MgHgSi2P4 in I-4, (101) surface
functional: r2SCAN+rVV10
remark: may be polar
surface energy: 1.1 J/m²

orthorhombic magnesium silicon nitride in Pna2₁, No. 33, (1 2 0) face
functional: r2SCAN+rVV10
surface energy: 2.5 J/m²

coesite (silicon(IV) oxide), (1 3 -1) face
functional: r2SCAN+rVV10
surface energy: 2.2 J/m²
lab value: SiO2 (phase not stated): mean surface energy = 0.287 J/m²

orthorhombic Al₅As₃Se₃ in Pmm2, No. 25, (1 1 0) face
functional: r²SCAN
surface energy: 0.9 J/m²

monoclinic dysprosium oxysulfate in C2/c, No. 15, (2 0 -1) face
functional: r²SCAN
surface energy: 0.8 J/m²

hexagonal TiMoN₂ in P6₃/mmc, No. 194, (10-12) face
functional: r²SCAN
surface energy: 1.1 J/m²

hexagonal Ir₂Si₃ in P6₃/mmc, No. 194, (0001) face
functional: r²SCAN
surface energy: 1.4 J/m²

orthorhombic Nb₅In in Cmmm, No. 65, (0 1 0) face
functional: r²SCAN
surface energy: 1.9 J/m²

tetragonal strontium gallium tantalate in I4/m, No. 87, (1 0 3) face
functional: r²SCAN
surface energy: 1.4 J/m²

tetragonal SbTe₃ in P4/mmm, No. 123, (1 1 1) face
functional: r2SCAN+rVV10
remark: perhaps lowered by a distortion
surface energy: 0.3 J/m²

TlSeS in C2, (110) surface
functional: r2SCAN+rVV10
remark: perhaps lowered by a distortion
surface energy: 0.3 J/m²

WRu3 in P63/mmc, (10-13) surface
functional: r²SCAN
surface energy: 2.9 J/m²